| Compound | Case | Functional | Remark | Result |
|---|---|---|---|---|
| amorphous Si3N4 with 4.3 F and 4.3 NH per nm² | surface N atom (bonded to H and 2 Si; donating an H bond to O; 2.5 Å below the adsorbate-free surface's top heavy atom) beside reacted H2O (split into OH (on Si) and H (on N)), coverage 0.86 per nm² | r2SCAN+rVV10 | one small patch, and a learned potential made the glass; the surface is metastable, as it has a lower form; other products may be lower | d(N–H) 1.01 Å; distance from N to its nearest bonded Si neighbour 1.69 Å; largest bonded N–Si distance 1.71 Å; H···O hydrogen-bond length (as donor) 2.04 Å |
| (101) surface of α-cristobalite SiO2 with a single-silanol density of 4.9 nm⁻² | N atom (in Cl3H3MoN2; bonded to H, N and Mo) of the adsorbed product of the step O-MoCl4* + N2H4 → O-MoCl3(NHNH2)* + HCl (earlier: MoCl5 binds at O-H and loses Cl as HCl), adsorbed at a surface density of 0.61 × 10¹⁴ per cm² | r2SCAN+rVV10 | the product may have lower forms | d(N–H) 1.02 Å; r(N-N) 1.33 Å; d(N–Mo) 1.97 Å; height z (z = 0 at the top heavy atom of the adsorbate-free surface) 1.1 Å |